Computed values

| Formula | Space group | System | Functional | Remark | Heat of formation [eV/atom] |
|---|---|---|---|---|---|
| orthorhombic CsCoTlF₆ | Imma | - | PBE+U | - | -2.46 |
| hexagonal AgCu₂Co | P6̄m2 | - | PET-OMat-S (machine-learned potential) | - | 0.21 |
| cubic GaNi₂Cu | Fm3̄m | - | PET-OMat-S (machine-learned potential) | - | -0.25 |
| cubic perovskite CaFeO₃ | Pm3̄m | - | DFT-PBEsol | - | -2.08 |
| tetragonal ordered Hf₀.₄Zr₀.₆N | I4/mmm | - | SCAN | doubtful: it includes the strain energy of another functional's geometry | -1.98 |
| Pb2Ni3F10 | C2/m | - | PBE+U | - | -2.45 |
| hexagonal EuPt₄In₂Al₂ | P6₃/mmc | - | PBE+U | - | -0.71 |
| trigonal MoReS₂Se₂ | P3m1 | - | SevenNet-l3i5 (machine-learned potential) | doubtful: it includes the strain energy of another functional's geometry | -0.47 |
| orthorhombic KLaTi₂O₆ | Amm2 | - | DFT (LDA) | doubtful: it includes the strain energy of another functional's geometry | -3.40 |
| monoclinic Sc₂GaAl₂Sb₅ | Cm | Cm order with 50% unlike pairs | DFT-PBEsol | - | -0.19 |
| monoclinic Sn₂CO₆ | C2 | - | DFT (LDA) | - | -1.43 |
| κ-Fe₃AlC | - | - | DFT-PBE | doubtful: it includes the strain energy of another functional's geometry | -0.14 |
| monoclinic RbP₂BiSe₆ | P2₁ | - | DFT-r2SCAN | doubtful: it includes the strain energy of another functional's geometry | -0.50 |
| orthorhombic Ca₂LaNbO₆ | Pmm2 | - | DFT-PBEsol | - | -2.94 |
| trigonal HfMoSe₃Te | P3m1 | - | SCAN | doubtful: it includes the strain energy of another functional's geometry | -0.74 |
| monoclinic CsV₂PtAu | P2₁/c | - | DFT-PBE | - | 0.32 |
| orthorhombic MgGeAs₂ | Pna2₁ | - | vdW-DF-cx | - | -0.24 |
| defect stannite ZnGa₂S₄ | - | - | MACE-MPA-0+D3(BJ) (machine-learned potential) | - | -0.83 |
| rhombohedral Mg₂TiSnO₆ | R3 | - | DFT-PBE | doubtful: it includes the strain energy of another functional's geometry | -2.47 |
| tetragonal In₂NiSn | P4/mmm | - | PET-OMat-S (machine-learned potential) | - | 0.03 |
| rhombohedral Al₂NP | R3m | - | SCAN | doubtful: it includes the strain energy of another functional's geometry | -0.84 |
| hexagonal Y₃Mn₆NiC₂ | P6₃/mmc | - | DFT-PBE | - | -0.09 |
| cubic ordered LiMg₀.₅Cd₀.₅ | Fm3̄m | - | MS2 | - | -0.17 |
| tetragonal SnGe₄Se₂Te₃ | I4mm | - | DFT-PBE | - | -0.13 |